Calculated properties

formula  symmetry  system  theory  remark  result
Ir4P4Te3S  R3  -1.5% biaxial strain in the (0001) plane  DFT (r2SCAN)  -  lowest zone-centre optic mode frequency (negative when imaginary) 113.2 cm⁻¹
orthorhombic BiMoN$_{3}$  Cmcm, #63  (001)-plane biaxial strain: -2%  hybrid DFT (HSE06)  -  lowest zone-centre optic mode frequency (negative when imaginary) -45.07 cm⁻¹
orthorhombic Co$_{2}$Mg$_{6}$Ni$_{3}$Rh  Immm, #71  -  DFT (PBEsol)  -  lowest zone-centre optic mode frequency (negative when imaginary) 71.93 cm⁻¹
tetragonal ClILi$_{2}$  I-42d, #122  -  DFT (PBEsol)  -  lowest zone-centre optic mode frequency (negative when imaginary) 54.55 cm⁻¹; mean electronic dielectric constant ε$_{∞}$ 3.026; direction-averaged n(0) 1.740; n$_{e}$ − n$_{o}$ 0.009
AgInGeSe4  I-4  +1% uniaxial strain along [001]  DFT (r2SCAN)  -  lowest zone-centre optic mode frequency (negative when imaginary) 46.05 cm⁻¹
rhombohedral Ba$_{2}$Cl$_{6}$RbTl  R3, #146  -  DFT (r2SCAN)  -  lowest zone-centre optic mode frequency (negative when imaginary) 42.13 cm⁻¹; mean electronic dielectric constant ε$_{∞}$ 2.575; direction-averaged n(0) 1.605; n$_{e}$ − n$_{o}$ -0.020
L12 FeNi$_{3}$  Pm-3m, #221  (001) biaxial strain, ε$_{∥}$ = +2.4%, ε$_{⊥}$ = 0  hybrid DFT (HSE06)  -  lowest zone-centre optic mode frequency (negative when imaginary) 190.1 cm⁻¹
tetragonal CFe$_{2}$Ga$_{2}$Y  P4/mmm, #123  -  PET-OMat-S (machine-learned potential)  -  lowest zone-centre optic mode frequency (negative when imaginary) 148.2 cm⁻¹
LaZnGa  P4/nmm  -  HISS  -  lowest zone-centre optic mode frequency (negative when imaginary) 90.41 cm⁻¹
tetragonal LaNbO$_{4}$  I4$_{1}$/amd, #141  -  DFT (PBEsol)  -  lowest zone-centre optic mode frequency (negative when imaginary) 77.02 cm⁻¹; average lattice thermal conductivity at 300 K 5.383 W/m·K; in-plane (⊥ c) lattice thermal conductivity at 300 K 4.827 W/m·K; lattice thermal conductivity κ$_{L}$ along c at 300 K 6.497 W/m·K; average lattice thermal conductivity of the isotopically pure crystal at 300 K 5.386 W/m·K
trigonal AlAsGa$_{3}$Sb$_{3}$  P3m1, #156  ε_[11-20] = -1%, uniaxial  DFT (PBEsol)  -  lowest zone-centre optic mode frequency (negative when imaginary) 36.14 cm⁻¹
monoclinic AlCl2I  No. 12  on the lattice of GaCl2I  HSE06+D3  -  lowest zone-centre optic mode frequency (negative when imaginary) 29.66 cm⁻¹
tetragonal Mn$_{2}$PdZr$_{3}$  P4/mmm, #123  -  DFT (r2SCAN)  -  lowest zone-centre optic mode frequency (negative when imaginary) 70.98 cm⁻¹
Al4N3P  P3m1  -  DFT (PBEsol)  -  lowest zone-centre optic mode frequency (negative when imaginary) 98.78 cm⁻¹
tetragonal CuLaSb$_{2}$  P4/nmm, #129  -  DFT (PBEsol)  -  lowest zone-centre optic mode frequency (negative when imaginary) 35.84 cm⁻¹
tetragonal FeMnRu$_{4}$Ta$_{2}$  I4/mmm, #139  -  DFT (r2SCAN)  -  lowest zone-centre optic mode frequency (negative when imaginary) 109.0 cm⁻¹
monoclinic Mg$_{3}$S$_{2}$Se$_{4}$Zn$_{3}$  Cm, #8  ε_[010] = -1%, uniaxial  hybrid DFT (HSE06)  -  lowest zone-centre optic mode frequency (negative when imaginary) 53.66 cm⁻¹
trigonal Al$_{2}$Ga$_{2}$N$_{3}$P  P3m1, #156  (0001)-plane biaxial strain: +1.6%  DFT (PBEsol)  -  lowest zone-centre optic mode frequency (negative when imaginary) 72.81 cm⁻¹
triclinic Li$_{2}$MgSSe$_{3}$Sn  P1, #1  -  DFT (PBEsol)  -  lowest zone-centre optic mode frequency (negative when imaginary) 65.62 cm⁻¹; mean electronic dielectric constant ε$_{∞}$ 5.348; direction-averaged n(0) 2.312
PtAg2Cu3  P-6m2  -  EAM (force field)  -  lowest zone-centre optic mode frequency (negative when imaginary) 31.87 cm⁻¹
monoclinic AlCaGaS$_{2}$Se$_{2}$  P2$_{1}$, #4  (010)-plane biaxial strain: -1.6%  DFT (PBEsol)  -  lowest zone-centre optic mode frequency (negative when imaginary) 38.41 cm⁻¹; mean electronic dielectric constant ε$_{∞}$ 5.919; direction-averaged n(0) 2.433
monoclinic In$_{2}$O$_{7}$Ti$_{2}$  C2/m, #12  -  CAM-B3LYP+SOC  -  lowest zone-centre optic mode frequency (negative when imaginary) 118.2 cm⁻¹
MnCo2Al  Fm-3m  +0.8% biaxial strain in the (001) plane  hybrid DFT (HSE06)  doubtful  lowest zone-centre optic mode frequency (negative when imaginary) 176.6 cm⁻¹
trigonal NiPt$_{2}$Si$_{6}$  P-3m1, #164  -  DFT (PBEsol)  -  lowest zone-centre optic mode frequency (negative when imaginary) 51.85 cm⁻¹; phonon-induced electrical resistivity parallel to the basal plane at 300 K 18.52 μΩ-cm; phonon-limited resistivity along the c axis at 300 K 26.98 μΩ-cm; electron-phonon coupling constant λ 0.392; electron mean free path λ (300 K) 8.751 nm
trigonal C$_{3}$HfV$_{2}$  P-3m1, #164  -  DFT (PBEsol)  -  lowest zone-centre optic mode frequency (negative when imaginary) 140.8 cm⁻¹; phonon-induced electrical resistivity parallel to the basal plane at 300 K 66.62 μΩ-cm; phonon-limited resistivity along the c axis at 300 K 56.28 μΩ-cm; electron-phonon coupling constant λ 0.795; electron mean free path λ (300 K) 3.523 nm
rhombohedral F$_{3}$O$_{3}$Rb$_{3}$W  R3, #146  -  DFT (PBEsol)  -  lowest zone-centre optic mode frequency (negative when imaginary) 57.79 cm⁻¹; mean electronic dielectric constant ε$_{∞}$ 2.538; direction-averaged n(0) 1.593; n$_{e}$ − n$_{o}$ -0.065
trigonal GaNaSe$_{2}$  P-3m1, #164  -  PET-OMat-S (machine-learned potential)  -  lowest zone-centre optic mode frequency (negative when imaginary) 97.50 cm⁻¹; average lattice thermal conductivity at 300 K 1.406 W/m·K; in-plane (⊥ c) lattice thermal conductivity at 300 K 1.564 W/m·K; lattice thermal conductivity κ$_{L}$ along c at 300 K 1.090 W/m·K; average lattice thermal conductivity of the isotopically pure crystal at 300 K 1.410 W/m·K
cubic Hg$_{3}$MgTe$_{4}$  P-43m, #215  -  DFT (r2SCAN)  -  lowest zone-centre optic mode frequency (negative when imaginary) 14.27 cm⁻¹; average lattice thermal conductivity at 300 K 0.912 W/m·K; average lattice thermal conductivity of the isotopically pure crystal at 300 K 0.913 W/m·K
orthorhombic Al$_{3}$Ni$_{2}$  Cmmm, #65  -  EAM (force field)  doubtful: it relaxed to a cell whose proportions differ from the given one's by over 8%  lowest zone-centre optic mode frequency (negative when imaginary) 49.51 cm⁻¹
rhombohedral Al$_{3}$As$_{2}$InSb$_{2}$  R3m, #160  (0001)-plane biaxial strain: -1.5%  hybrid DFT (HSE06)  -  lowest zone-centre optic mode frequency (negative when imaginary) 42.48 cm⁻¹
tetragonal AuPt$_{2}$Zn  I-4m2, #119  -  DFT (PBEsol)  -  lowest zone-centre optic mode frequency (negative when imaginary) 93.13 cm⁻¹
monoclinic HfNb$_{5}$  C2/m, #12  constrained to the Nb$_{5}$V lattice  PET-OMAD-S (machine-learned potential)  -  lowest zone-centre optic mode frequency (negative when imaginary) 98.68 cm⁻¹